Relaxed structures from a DFT study of Zr(N(CH3)2)3Cp adsorbed on Al-terminated D023-ZrAl3(110)

They can include metastable forms and reference structures, such as a clean host or a free molecule. Learned potentials proposed many of the starting structures, and made any amorphous part.

A slab (Al110C11H23N3Zr31), relaxed in rev-vdW-DF2 with the first 80 atoms held:
178
Lattice="16.5987 0 0 -7.5872 14.7631 0 0 0 27.5" pbc="T T F"
Al 8.299 0 6
Al 15.389 0.738 6
Al 5.881 1.476 6
Al 12.971 2.215 6
Al 3.462 2.953 6
Al 10.552 3.691 6
Al 1.044 4.429 6
Al 8.134 5.167 6
Al -1.375 5.905 6
Al 5.715 6.643 6
Al -3.794 7.382 6
Al 3.296 8.12 6
Al 10.386 8.858 6
Al 0.878 9.596 6
Al 7.968 10.334 6
Al -1.541 11.072 6
Al 5.549 11.81 6
Al -3.959 12.549 6
Al 3.131 13.287 6
Al -6.378 14.025 6
Al 3.546 0.37 7.417
Zr 10.692 1.2 7.417
Zr 1.07 1.753 7.417
Al 8.216 2.583 7.417
Al -1.292 3.323 7.417
Zr 5.854 4.153 7.417
Zr 12.831 4.705 7.417
Al 3.379 5.535 7.417
Al 10.47 6.275 7.417
Zr 1.017 7.105 7.417
Zr 7.994 7.658 7.417
Al -1.458 8.488 7.417
Al 5.633 9.228 7.417
Zr -3.82 10.058 7.417
Zr 3.157 10.611 7.417
Al 10.303 11.441 7.417
Al 0.796 12.181 7.417
Zr 7.942 13.011 7.417
Zr -1.68 13.563 7.417
Al 5.466 14.393 7.417
Al 8.299 0 8.834
Al 15.389 0.738 8.834
Al 5.881 1.476 8.834
Al 12.971 2.215 8.834
Al 3.462 2.953 8.834
Al 10.552 3.691 8.834
Al 1.044 4.429 8.834
Al 8.134 5.167 8.834
Al -1.375 5.905 8.834
Al 5.715 6.643 8.834
Al -3.794 7.382 8.834
Al 3.296 8.12 8.834
Al 10.386 8.858 8.834
Al 0.878 9.596 8.834
Al 7.968 10.334 8.834
Al -1.541 11.072 8.834
Al 5.549 11.81 8.834
Al -3.959 12.549 8.834
Al 3.131 13.287 8.834
Al -6.378 14.025 8.834
Zr 3.488 0.276 10.25
Al 10.634 1.106 10.25
Al 1.127 1.846 10.25
Zr 8.273 2.676 10.25
Zr -1.349 3.229 10.25
Al 5.797 4.059 10.25
Al 12.889 4.799 10.25
Zr 3.436 5.629 10.25
Zr 10.413 6.182 10.25
Al 0.96 7.012 10.25
Al 8.051 7.752 10.25
Zr -1.401 8.582 10.25
Zr 5.576 9.134 10.25
Al -3.877 9.964 10.25
Al 3.214 10.704 10.25
Zr 10.36 11.534 10.25
Zr 0.738 12.087 10.25
Al 7.885 12.917 10.25
Al -1.623 13.657 10.25
Zr 5.523 14.487 10.25
Al 8.309 0 11.549
Al 5.878 1.482 11.576
Al 3.455 2.953 11.581
Al 1.042 4.435 11.588
Al -1.369 5.906 11.586
Al -3.791 7.376 11.583
Al 10.391 8.857 11.575
Al 7.965 10.338 11.581
Al 5.548 11.81 11.558
Al 15.365 0.748 11.728
Al 12.983 2.196 11.729
Al 10.542 3.692 11.722
Al 8.162 5.145 11.718
Al 5.724 6.636 11.673
Al 3.316 8.12 11.721
Al 0.865 9.614 11.719
Al -1.556 11.082 11.656
Al -3.996 12.567 11.717
Al 3.136 13.281 11.651
Al -6.371 14.021 11.72
Zr 5.846 4.13 13.042
Zr 8.033 7.665 13.026
Zr -3.842 10.043 13.034
Zr -1.695 13.602 13.022
Zr 10.675 1.172 13.059
Zr 1.067 1.769 13.054
Zr 12.845 4.71 13.055
Zr 1.037 7.132 13.088
Zr 3.158 10.611 13.09
Zr 7.931 12.996 13.053
Al 5.593 9.111 13.313
Al 3.486 0.309 13.398
Al 8.265 2.665 13.405
Al -1.343 3.24 13.418
Al 10.44 6.191 13.398
Al -1.395 8.589 13.416
Al 10.345 11.517 13.402
Al 0.733 12.116 13.379
Al 5.457 14.403 13.396
Al 3.449 5.675 13.484
Al 8.28 0.01 14.158
Al 5.87 1.48 14.227
Al 3.453 2.972 14.227
Al 1.054 4.452 14.234
Al -1.361 5.918 14.231
Al -3.783 7.38 14.23
Al 10.394 8.853 14.228
Al 7.979 10.318 14.226
Al 5.57 11.732 14.175
Al 5.802 6.604 14.429
Al -1.615 11.127 14.384
Al -3.984 12.572 14.548
Al 3.077 13.157 14.478
Al 15.351 0.729 14.56
Al 12.972 2.173 14.56
Al 10.551 3.682 14.555
Al 8.168 5.158 14.55
Al -6.374 14.022 14.553
Al 3.34 8.257 14.695
Al 0.875 9.65 14.662
H 4.725 14.361 16.384
H 5.819 7.948 16.47
H 5.515 9.69 16.494
N 3.121 12.933 16.502
H 5.246 12.677 16.643
H 9.934 0.147 16.746
N 3.755 8.493 16.658
N 0.634 9.832 16.711
H -1.298 10.734 16.692
H 1.114 13.633 16.701
H 0.659 7.702 16.823
H -0.955 8.426 16.756
H 0.051 11.891 16.835
H 2.387 6.872 16.9
C 5.183 8.733 16.935
C 4.469 13.416 16.903
H 4.094 6.423 17.001
Zr 2.725 10.57 17.038
C -0.291 10.892 17.143
C 2.124 13.875 17.067
C 0.061 8.549 17.176
C 3.362 7.204 17.28
H 5.408 8.731 18.013
H 4.546 13.613 17.983
H -0.439 10.871 18.237
H 2.096 13.868 18.169
H -0.021 8.517 18.275
H 3.314 7.24 18.38
H 5.208 10.972 19.092
C 4.13 10.85 19.185
C 3.43 9.626 19.343
C 3.174 11.888 19.256
H 3.392 12.947 19.259
H 3.884 8.647 19.415
C 1.892 11.317 19.393
C 2.054 9.906 19.456
H 0.964 11.872 19.497
H 1.27 9.172 19.612

A slab (Al110C11H23N3Zr31), relaxed in rev-vdW-DF2 with the first 80 atoms held:
178
Lattice="16.5987 0 0 -7.5872 14.7631 0 0 0 27.5" pbc="T T F"
Al 8.299 0 6
Al 15.389 0.738 6
Al 5.881 1.476 6
Al 12.971 2.215 6
Al 3.462 2.953 6
Al 10.552 3.691 6
Al 1.044 4.429 6
Al 8.134 5.167 6
Al -1.375 5.905 6
Al 5.715 6.643 6
Al -3.794 7.382 6
Al 3.296 8.12 6
Al 10.386 8.858 6
Al 0.878 9.596 6
Al 7.968 10.334 6
Al -1.541 11.072 6
Al 5.549 11.81 6
Al -3.959 12.549 6
Al 3.131 13.287 6
Al -6.378 14.025 6
Al 3.546 0.37 7.417
Zr 10.692 1.2 7.417
Zr 1.07 1.753 7.417
Al 8.216 2.583 7.417
Al -1.292 3.323 7.417
Zr 5.854 4.153 7.417
Zr 12.831 4.705 7.417
Al 3.379 5.535 7.417
Al 10.47 6.275 7.417
Zr 1.017 7.105 7.417
Zr 7.994 7.658 7.417
Al -1.458 8.488 7.417
Al 5.633 9.228 7.417
Zr -3.82 10.058 7.417
Zr 3.157 10.611 7.417
Al 10.303 11.441 7.417
Al 0.796 12.181 7.417
Zr 7.942 13.011 7.417
Zr -1.68 13.563 7.417
Al 5.466 14.393 7.417
Al 8.299 0 8.834
Al 15.389 0.738 8.834
Al 5.881 1.476 8.834
Al 12.971 2.215 8.834
Al 3.462 2.953 8.834
Al 10.552 3.691 8.834
Al 1.044 4.429 8.834
Al 8.134 5.167 8.834
Al -1.375 5.905 8.834
Al 5.715 6.643 8.834
Al -3.794 7.382 8.834
Al 3.296 8.12 8.834
Al 10.386 8.858 8.834
Al 0.878 9.596 8.834
Al 7.968 10.334 8.834
Al -1.541 11.072 8.834
Al 5.549 11.81 8.834
Al -3.959 12.549 8.834
Al 3.131 13.287 8.834
Al -6.378 14.025 8.834
Zr 3.488 0.276 10.25
Al 10.634 1.106 10.25
Al 1.127 1.846 10.25
Zr 8.273 2.676 10.25
Zr -1.349 3.229 10.25
Al 5.797 4.059 10.25
Al 12.889 4.799 10.25
Zr 3.436 5.629 10.25
Zr 10.413 6.182 10.25
Al 0.96 7.012 10.25
Al 8.051 7.752 10.25
Zr -1.401 8.582 10.25
Zr 5.576 9.134 10.25
Al -3.877 9.964 10.25
Al 3.214 10.704 10.25
Zr 10.36 11.534 10.25
Zr 0.738 12.087 10.25
Al 7.885 12.917 10.25
Al -1.623 13.657 10.25
Zr 5.523 14.487 10.25
Al 8.296 -0.001 11.561
Al 5.881 1.473 11.578
Al 3.467 2.954 11.583
Al 1.042 4.429 11.578
Al -1.381 5.903 11.582
Al -3.795 7.385 11.583
Al 10.389 8.859 11.585
Al 7.968 10.327 11.582
Al 5.551 11.809 11.577
Al 3.132 13.291 11.582
Al 15.36 0.755 11.719
Al 12.982 2.208 11.719
Al 10.534 3.703 11.724
Al 8.152 5.156 11.725
Al 5.704 6.649 11.721
Al 3.325 8.101 11.721
Al 0.888 9.588 11.665
Al -1.523 11.069 11.731
Al -3.969 12.561 11.729
Al -6.389 14.03 11.663
Zr 10.684 1.191 13.049
Zr 1.071 1.782 13.032
Zr 1.013 7.074 13.036
Zr 3.182 10.625 13.034
Zr 7.915 12.991 13.034
Zr 5.85 4.139 13.054
Zr 12.834 4.717 13.054
Zr 8.003 7.666 13.055
Zr -3.818 10.061 13.069
Zr -1.683 13.556 13.112
Al 3.475 0.253 13.426
Al 8.264 2.663 13.41
Al -1.341 3.255 13.396
Al 3.429 5.605 13.401
Al 10.423 6.198 13.402
Al -1.403 8.592 13.405
Al 5.595 9.152 13.396
Al 10.369 11.535 13.401
Al 0.727 12.065 13.436
Al 5.506 14.47 13.398
Al 5.865 1.47 14.212
Al 3.46 2.943 14.228
Al 1.043 4.427 14.231
Al -1.379 5.911 14.229
Al -3.788 7.39 14.225
Al 10.393 8.868 14.228
Al 7.975 10.333 14.229
Al 5.549 11.81 14.23
Al 3.127 13.284 14.225
Al 0.72 14.753 14.181
Al 0.956 9.537 14.403
Al -6.466 14.068 14.397
Al 15.365 0.758 14.55
Al 12.982 2.208 14.553
Al 10.537 3.7 14.563
Al 8.149 5.158 14.564
Al 5.704 6.65 14.554
Al 3.325 8.106 14.552
Al -1.547 11.066 14.733
Al -3.965 12.532 14.722
H -1.486 8.646 16.456
H 10.311 11.776 16.483
H 3.234 0.061 16.628
H 8.012 0.267 16.681
H 0.766 11.426 16.654
N -1.256 10.741 16.782
N -4.388 12.697 16.768
H -5.983 14.121 16.764
H -2.985 9.49 16.883
H 0.586 9.667 16.854
H -4.974 10.653 16.89
C -1.907 9.443 17.097
C -5.381 11.651 17.104
H 0.381 13.308 17.084
C -4.933 14.025 17.113
H 6.034 1.684 17.195
C 0.169 10.651 17.157
C 0.025 14.296 17.418
N -1.418 14.362 17.481
Zr -2.334 12.533 17.597
C 5.737 0.907 17.929
H 4.646 0.961 18.038
H -1.753 9.152 18.148
H 0.324 10.732 18.247
H -5.685 11.701 18.162
H -4.957 14.195 18.205
H 0.499 14.531 18.395
H 6.201 1.182 18.899
H -3.788 10.222 19.397
C -3.216 11.125 19.595
H -1.115 10.379 19.726
C -1.812 11.21 19.755
C -3.742 12.431 19.768
H -4.794 12.701 19.752
C -1.471 12.562 20.013
C -2.671 13.315 20.03
H -0.468 12.951 20.173
H -2.752 14.385 20.206

A slab (Al110C11H23N3Zr31), relaxed in rev-vdW-DF2 with the first 80 atoms held:
178
Lattice="16.5987 0 0 -7.5872 14.7631 0 0 0 27.5" pbc="T T F"
Al 8.299 0 6
Al 15.389 0.738 6
Al 5.881 1.476 6
Al 12.971 2.215 6
Al 3.462 2.953 6
Al 10.552 3.691 6
Al 1.044 4.429 6
Al 8.134 5.167 6
Al -1.375 5.905 6
Al 5.715 6.643 6
Al -3.794 7.382 6
Al 3.296 8.12 6
Al 10.386 8.858 6
Al 0.878 9.596 6
Al 7.968 10.334 6
Al -1.541 11.072 6
Al 5.549 11.81 6
Al -3.959 12.549 6
Al 3.131 13.287 6
Al -6.378 14.025 6
Al 3.546 0.37 7.417
Zr 10.692 1.2 7.417
Zr 1.07 1.753 7.417
Al 8.216 2.583 7.417
Al -1.292 3.323 7.417
Zr 5.854 4.153 7.417
Zr 12.831 4.705 7.417
Al 3.379 5.535 7.417
Al 10.47 6.275 7.417
Zr 1.017 7.105 7.417
Zr 7.994 7.658 7.417
Al -1.458 8.488 7.417
Al 5.633 9.228 7.417
Zr -3.82 10.058 7.417
Zr 3.157 10.611 7.417
Al 10.303 11.441 7.417
Al 0.796 12.181 7.417
Zr 7.942 13.011 7.417
Zr -1.68 13.563 7.417
Al 5.466 14.393 7.417
Al 8.299 0 8.834
Al 15.389 0.738 8.834
Al 5.881 1.476 8.834
Al 12.971 2.215 8.834
Al 3.462 2.953 8.834
Al 10.552 3.691 8.834
Al 1.044 4.429 8.834
Al 8.134 5.167 8.834
Al -1.375 5.905 8.834
Al 5.715 6.643 8.834
Al -3.794 7.382 8.834
Al 3.296 8.12 8.834
Al 10.386 8.858 8.834
Al 0.878 9.596 8.834
Al 7.968 10.334 8.834
Al -1.541 11.072 8.834
Al 5.549 11.81 8.834
Al -3.959 12.549 8.834
Al 3.131 13.287 8.834
Al -6.378 14.025 8.834
Zr 3.488 0.276 10.25
Al 10.634 1.106 10.25
Al 1.127 1.846 10.25
Zr 8.273 2.676 10.25
Zr -1.349 3.229 10.25
Al 5.797 4.059 10.25
Al 12.889 4.799 10.25
Zr 3.436 5.629 10.25
Zr 10.413 6.182 10.25
Al 0.96 7.012 10.25
Al 8.051 7.752 10.25
Zr -1.401 8.582 10.25
Zr 5.576 9.134 10.25
Al -3.877 9.964 10.25
Al 3.214 10.704 10.25
Zr 10.36 11.534 10.25
Zr 0.738 12.087 10.25
Al 7.885 12.917 10.25
Al -1.623 13.657 10.25
Zr 5.523 14.487 10.25
Al 8.292 0.012 11.533
Al 1.049 4.423 11.518
Al 5.882 1.488 11.64
Al 3.464 2.961 11.639
Al -1.384 5.907 11.576
Al 12.798 7.382 11.58
Al 10.384 8.854 11.585
Al 7.971 10.328 11.585
Al 5.554 11.81 11.578
Al 3.133 13.283 11.577
Al 15.379 0.744 11.72
Al 12.994 2.203 11.717
Al 10.54 3.699 11.714
Al 8.14 5.145 11.716
Al 5.695 6.641 11.722
Al 3.292 8.122 11.683
Al 0.851 9.617 11.716
Al -1.53 11.073 11.722
Al -3.97 12.572 11.731
Al -6.353 14.022 11.727
Zr 10.71 1.177 13.031
Zr 12.833 4.713 13.046
Zr 0.98 7.106 13.021
Zr 3.168 10.619 13.044
Zr 1.081 1.78 13.051
Zr 5.843 4.146 13.095
Zr 7.983 7.628 13.069
Zr -3.834 10.054 13.051
Zr 7.947 12.993 13.05
Zr -1.657 13.596 13.06
Al 8.258 2.601 13.254
Al -1.366 3.226 13.407
Al 3.409 5.623 13.367
Al 10.418 6.181 13.405
Al -1.426 8.579 13.399
Al 10.358 11.525 13.417
Al 0.746 12.078 13.405
Al 5.529 14.46 13.403
Al 3.573 0.408 13.476
Al 5.564 9.078 13.496
Al 0.972 4.452 14.097
Al 0.763 14.716 14.134
Al -1.398 5.921 14.221
Al 12.793 7.382 14.228
Al 10.37 8.849 14.232
Al 7.964 10.313 14.229
Al 5.561 11.789 14.221
Al 3.153 13.276 14.223
Al 5.979 1.597 14.46
Al 3.438 3.059 14.462
Al 10.544 3.67 14.542
Al 8.161 5.058 14.531
Al 3.225 8.126 14.459
Al 15.394 0.737 14.556
Al 12.976 2.198 14.558
Al 0.851 9.602 14.554
Al -1.544 11.082 14.557
Al -3.958 12.588 14.559
Al -6.339 14.04 14.553
Al 5.73 6.512 14.733
H 8.297 2.532 16.177
H 2.902 5.478 16.224
H 8.209 0.757 16.393
N 6.326 1.768 16.449
H 1.433 4.508 16.438
N 3.246 3.389 16.529
H 1.5 2.192 16.641
H -1.359 14.415 16.648
H 4.662 0.457 16.739
C 7.775 1.728 16.718
N 5.759 6.318 16.728
C 2.485 4.626 16.781
H 7.376 7.727 16.804
H 7.878 6.026 16.899
C 5.714 0.55 17.04
H 2.997 1.325 17.032
Zr 5.38 3.89 16.953
H 3.764 7.056 16.999
H 5.029 8.306 16.988
C 2.48 2.285 17.145
C 7.098 6.739 17.215
C 4.792 7.276 17.317
H 8.021 1.817 17.788
H 2.429 4.867 17.856
H 5.772 0.519 18.139
H 2.301 2.481 18.216
H 7.129 6.807 18.316
H 4.81 7.279 18.419
C 6.714 4.073 19.138
H 7.765 4.349 19.073
H 6.776 1.848 19.155
C 6.192 2.759 19.172
H 4.118 1.976 19.333
C 4.791 2.826 19.282
C 5.618 4.958 19.301
C 4.433 4.197 19.37
H 5.684 6.031 19.419
H 3.436 4.593 19.536

A slab (Al110C11H23N3Zr31), relaxed in rev-vdW-DF2 with the first 80 atoms held:
178
Lattice="16.5987 0 0 -7.5872 14.7631 0 0 0 27.5" pbc="T T F"
Al 8.299 0 6
Al 15.389 0.738 6
Al 5.881 1.476 6
Al 12.971 2.215 6
Al 3.462 2.953 6
Al 10.552 3.691 6
Al 1.044 4.429 6
Al 8.134 5.167 6
Al -1.375 5.905 6
Al 5.715 6.643 6
Al -3.794 7.382 6
Al 3.296 8.12 6
Al 10.386 8.858 6
Al 0.878 9.596 6
Al 7.968 10.334 6
Al -1.541 11.072 6
Al 5.549 11.81 6
Al -3.959 12.549 6
Al 3.131 13.287 6
Al -6.378 14.025 6
Al 3.546 0.37 7.417
Zr 10.692 1.2 7.417
Zr 1.07 1.753 7.417
Al 8.216 2.583 7.417
Al -1.292 3.323 7.417
Zr 5.854 4.153 7.417
Zr 12.831 4.705 7.417
Al 3.379 5.535 7.417
Al 10.47 6.275 7.417
Zr 1.017 7.105 7.417
Zr 7.994 7.658 7.417
Al -1.458 8.488 7.417
Al 5.633 9.228 7.417
Zr -3.82 10.058 7.417
Zr 3.157 10.611 7.417
Al 10.303 11.441 7.417
Al 0.796 12.181 7.417
Zr 7.942 13.011 7.417
Zr -1.68 13.563 7.417
Al 5.466 14.393 7.417
Al 8.299 0 8.834
Al 15.389 0.738 8.834
Al 5.881 1.476 8.834
Al 12.971 2.215 8.834
Al 3.462 2.953 8.834
Al 10.552 3.691 8.834
Al 1.044 4.429 8.834
Al 8.134 5.167 8.834
Al -1.375 5.905 8.834
Al 5.715 6.643 8.834
Al -3.794 7.382 8.834
Al 3.296 8.12 8.834
Al 10.386 8.858 8.834
Al 0.878 9.596 8.834
Al 7.968 10.334 8.834
Al -1.541 11.072 8.834
Al 5.549 11.81 8.834
Al -3.959 12.549 8.834
Al 3.131 13.287 8.834
Al -6.378 14.025 8.834
Zr 3.488 0.276 10.25
Al 10.634 1.106 10.25
Al 1.127 1.846 10.25
Zr 8.273 2.676 10.25
Zr -1.349 3.229 10.25
Al 5.797 4.059 10.25
Al 12.889 4.799 10.25
Zr 3.436 5.629 10.25
Zr 10.413 6.182 10.25
Al 0.96 7.012 10.25
Al 8.051 7.752 10.25
Zr -1.401 8.582 10.25
Zr 5.576 9.134 10.25
Al -3.877 9.964 10.25
Al 3.214 10.704 10.25
Zr 10.36 11.534 10.25
Zr 0.738 12.087 10.25
Al 7.885 12.917 10.25
Al -1.623 13.657 10.25
Zr 5.523 14.487 10.25
Al 8.31 -0.001 11.546
Al 5.878 1.481 11.577
Al 3.456 2.953 11.581
Al 1.042 4.435 11.588
Al -1.37 5.906 11.585
Al -3.791 7.375 11.583
Al 10.39 8.857 11.575
Al 7.965 10.338 11.581
Al 5.547 11.809 11.56
Al 15.365 0.748 11.729
Al 12.982 2.195 11.729
Al 10.542 3.691 11.722
Al 8.162 5.145 11.718
Al 5.724 6.636 11.673
Al 3.316 8.118 11.72
Al 0.864 9.613 11.718
Al -1.556 11.082 11.656
Al -3.996 12.567 11.717
Al 3.136 13.28 11.652
Al -6.371 14.02 11.72
Zr 5.846 4.13 13.042
Zr 8.033 7.665 13.026
Zr -3.843 10.043 13.034
Zr -1.695 13.601 13.023
Zr 10.674 1.17 13.06
Zr 1.067 1.768 13.054
Zr 12.845 4.709 13.054
Zr 1.036 7.128 13.085
Zr 3.156 10.606 13.091
Zr 7.929 12.995 13.054
Al 5.593 9.112 13.312
Al 3.486 0.308 13.398
Al 8.266 2.665 13.405
Al -1.344 3.238 13.418
Al 10.439 6.19 13.398
Al -1.396 8.586 13.411
Al 10.344 11.516 13.401
Al 0.731 12.112 13.381
Al 5.455 14.402 13.404
Al 3.449 5.673 13.484
Al 8.28 0.01 14.154
Al 5.869 1.48 14.227
Al 3.453 2.97 14.227
Al 1.054 4.45 14.234
Al -1.362 5.915 14.228
Al -3.784 7.379 14.23
Al 10.393 8.852 14.228
Al 7.978 10.318 14.226
Al 5.566 11.734 14.179
Al 5.802 6.604 14.428
Al -1.616 11.126 14.386
Al -3.985 12.571 14.548
Al 3.07 13.148 14.48
Al 15.351 0.729 14.561
Al 12.971 2.173 14.56
Al 10.551 3.681 14.555
Al 8.168 5.157 14.55
Al -6.374 14.022 14.553
Al 3.343 8.251 14.696
Al 0.869 9.641 14.66
H 4.62 14.393 16.436
H 5.839 7.981 16.466
H 5.501 9.717 16.485
N 3.071 12.905 16.504
H 9.815 0.091 16.744
H -0.926 8.314 16.739
N 3.766 8.486 16.661
N 0.618 9.77 16.709
H -1.345 10.602 16.7
H 5.2 12.724 16.66
H 1.039 13.537 16.652
H 0.709 7.64 16.751
H 2.437 6.834 16.917
C 5.191 8.755 16.93
H -0.04 11.802 16.9
C 4.396 13.428 16.932
H 4.154 6.423 16.998
Zr 2.7 10.538 17.042
C 2.03 13.809 17.05
C 0.093 8.456 17.143
C -0.35 10.781 17.167
C 3.408 7.188 17.286
H 5.42 8.763 18.007
H 4.456 13.602 18.017
H 1.971 13.793 18.15
H 0.035 8.385 18.243
H -0.506 10.717 18.257
H 3.371 7.223 18.386
H 5.159 11.016 19.109
C 4.086 10.858 19.197
C 3.426 9.611 19.348
C 3.095 11.863 19.266
H 3.276 12.929 19.272
H 3.913 8.647 19.418
C 1.832 11.249 19.395
C 2.041 9.844 19.454
H 0.885 11.771 19.496
H 1.28 9.084 19.604
